Formula  Space group  Case  Method  Remark  Result
amorphous GaZnO_x (Ga/Zn = 1/1)  -  O atom (bonded to 4 Zn; 2.58 Å from the defect) at interstitial H (charge +1; as a hydroxyl; nearest metals Zn at 2.2 Å, Ga at 2.3 Å, Zn at 2.4 Å, Zn at 2.6 Å and Ga at 2.6 Å)  LAK on r2SCAN geometries  such values missed their lab check; a learned potential made the glass; the sign means little, as η is near 1  electric quadrupole coupling constant C_Q of the O-17 nucleus 2.00 MHz
scandium mononitride  Fm-3m  in tension along [111], other stresses relaxed  DFT (r2SCAN)  -  elastic modulus E in the small-strain limit 422 GPa
trimethylsilylated α-cristobalite SiO2(101) (2.4 OSiMe3/nm², 2.4 OH/nm²)  -  C atom (in COS; bonded to O and S, and to C of the surface) of reacted COS (turned into C2H3OS (with CH3 from the slab, on Si)), coverage 0.61 per nm²  r2SCAN on r2SCAN+rVV10 geometries  one of several forms of this termination; other products may be lower; less sure, as electrons probably drifted into a level that the hole pulls down  C Bader charge (core-hole state, incl. hole charge) -0.52 e; Bader electrons gained by the adsorbate upon core-hole creation (overestimates the charge transfer) 0.63
β-Ga2O3  C2/m  Re on Ga's site, on the Ga site with 6 O neighbours at a mean 2.00 Å, net spin 0 μB at charge +4 and 1 μB at charge +3, in a metastable form at charge +4  HISS  such values missed their lab check  vertical emission energy for radiative capture of an electron by the defect in charge state +4 3.34 eV
amorphous 1:4:1 indium-gallium-zinc oxide  -  O atom (bonded to 1 In, 1 Ga and 1 Zn; 3.00 Å from the defect) at an O vacancy (charge 0; the missing O was bonded to 1 In and 2 Ga; nearest metals Ga at 1.3 Å, In at 1.9 Å, Ga at 2.0 Å, Zn at 3.3 Å and Ga at 3.4 Å)  DFT (r2SCAN)  not checked against measurements; a learned potential made the glass; with the core hole its sign may differ  initial-state O 1s core-level shift (CLS) from the mean O binding energy in the defect-free film -0.22 eV; change in the atom's initial-state O 1s binding energy on introducing the defect -0.04 eV
vanadium disilicide  P6222  oxygen atoms inserted at random interstitial positions, 5.8 per 100 lattice sites, begun with parallel moments, atoms at rest, averaged over directions  PBEsol + Kubo-Greenwood  not checked against measurements; the host has few or slow carriers, so it may be off severalfold; the interstitials may not be on their most stable site; another site could change it twofold or more; not fully relaxed  spin-up residual resistivity (spin parallel to the initial moments) 400 μΩ·cm; spin-down residual resistivity (spin antiparallel to the initial moments) 390 μΩ·cm
initially bare monoclinic HfO2(-111), after adsorbing 5.3 HBr per nm²  -  reaction HBr(g) → HBr(surface, split or whole), 1.31 nm² cell  HSE06//r2SCAN+rVV10  not checked against measurements; a rebuilt layer, which a real surface needn't reach  incremental reaction energy, averaged from 3.1 per nm² up to this coverage -0.94 eV
ZrO2 (amorphous) between the (111) faces of two platinum electrodes  -  O atom (bonded to 3 Zr at 2.02 to 2.52 Å; 4.4 Å into the amorphous ZrO2 from the electrode's outer plane) in a stack  PBEsol ΔSCF on r2SCAN geometries  atoms' shifts narrowly missed their lab check; one small model of the interface; the shift's zero is unsure by a few tenths of an eV  O 1s core-level shift with respect to the mean binding energy in a-ZrO2 3–5.5 Å from the metal -0.29 eV; initial-state component of the O 1s BE shift (vs. mean BE 3–5.5 Å from the metal in a-ZrO2) -0.11 eV; final-state contribution to the O 1s core-level shift relative to the mean line in amorphous ZrO2 3 to 5.5 Å from the metal -0.18 eV
fourth transition state in the aqueous cleavage of the Si-N bond of Si(CH2SiH3)(OH)2-NHSiH3 (a cluster model of SiCN) by F⁻ with NH4⁺  -  3 further explicit waters, etchant at 1 mol/L, its parts already together, associative path; at this point: Si-N breaks  B3LYP-D4/C-PCM  -  d(Si–N) for the bond to the leaving group 2.371 Å; magnitude of the unstable-mode frequency 123 cm^-1
Hf at the coincidence interface of Ru(0001) with β-Si3N4(0001)  -  one solute atom per 1.58 nm², matched at 25:3 surface cells, rotated by 30°, Si3N4 strained by 2.6% and 2.6%  DFT (PBEsol)  the same calculation in r2SCAN missed its lab check; an idealized interface, with no sites tried inside the Si3N4; the fracture surfaces are metastable; includes a transfer of charge that parted faces wouldn't have  Δ(2γ_int) per solute atom in the Rice-Wang model, solute on the Si3N4 fracture surface (negative = embrittling) 0.11 eV
an extra Ru atom in amorphous Zn2SiO4  -  mean over cells' lowest sites  PBEsol on r2SCAN geometries  not checked against measurements; a learned potential made the glass  charge-state transition level (4+/3+) referenced to the VBM 0.33 eV; charge-state transition level (3+/2+) referenced to the VBM 0.94 eV; charge-state transition level (2+/+) referenced to the VBM 1.30 eV
reaction TiI4* → TiI3* + I* on Al-terminated γ-TiAl(110) precovered with 8.8 H per nm²  -  1.37 nm² cell  r2SCAN+rVV10//rev-vdW-DF2  the same calculation in rev-vdW-DF2 missed its lab check on clean surfaces' barriers; the energy of spin polarization is rev-vdW-DF2's; the slab's lower magnetic state isn't used; DFT didn't follow the whole path  energy barrier for the surface reaction from the adsorbed initial state 0.25 eV; apparent activation barrier, referenced to the gas-phase reactant -2.45 eV